Computed values

| Compound | Symmetry | System | Functional | Remark | Net moment [μB/atom] | measured |
|---|---|---|---|---|---|---|
| Sr2TiRuO6 | P4/mmm, No. 123 | +2.4% biaxial strain in the (100) plane | PBEsol | - | 0.05 | - |
| LiVSi2O6 clinopyroxene | C2/c, No. 15 | - | PBE+U | - | 0.00 | - |
| FeCoB2 | Pmn2_1, No. 31 | +1.5% biaxial strain in the (010) plane, other dimensions held | PBEsol | - | 0.26 | - |
| MnB2 | P6/mmm, No. 191 | - | LDA | not the ground state | 0.54 | saturation moment per atom = 0.0833 μB (AlB2 type, bulk magnetic measurements) |
| ZrVN2 | P4/mmm | - | r²SCAN | doubtful | 0.51 | - |
| LiAlFe4Se8 | F-43m, No. 216 | - | PBEsol | - | 0.29 | - |
| MnFePt6 | Fm-3m | - | PBE | - | 1.09 | - |
| ordered FeSe0.5Te0.5 | P4mm, No. 99 | -3.6% biaxial strain in the (001) plane, other dimensions held | LDA | - | 0.89 | - |
| Sr4ZrCr3O12 | Cmmm, No. 65 | - | PBE+U | - | 0.31 | - |
| Mg4VN4 | P-43m, No. 215 | -1.2% biaxial strain in the (001) plane | PBEsol | - | 0.11 | - |
| C14 Laves phase TiFe2 | - | - | PBEsol | - | 0.38 | - |
| PtFeNi6 | Fm-3m, No. 225 | +0.75% biaxial strain in the (001) plane | PBEsol | - | 0.86 | - |